Calculated properties

HfZrO$_4$ [No. 88] was studied in revTPSS (remark: doubtful: it includes the strain energy of another functional's geometry), where its energy relative to the I41/amd phase equals -24.70 meV atom⁻¹.